When CrC7O5NHF2 [P-1] is calculated with r2SCAN+rVV10, the density is 2.01 g cm⁻³, the decomposition energy ΔEd (compound minus competing phases) is 496 meV per atom and the cohesive energy Ec is 5.47 eV/atom.
When KAl3O5 [P212121] is calculated with r2SCAN, the density is 2.79 g cm⁻³, the decomposition energy ΔEd (compound minus competing phases) is 31 meV per atom and the cohesive energy Ec is 5.93 eV/atom.